Calculated properties

ordered Sc0.5In0.5N in C2/m, no. 12, ε_biax = +0.5% in the (001) plane; PBEsol; V/N 12.0 Å3/atom
4H-SiC, ε_biax = +3% in the (0001) plane; TASK; hole eff. mass (directional harmonic avg.) 0.482 mₑ [experiment: unstrained SiC (4H, P63mc): hole mass 1 m_e (300 K)]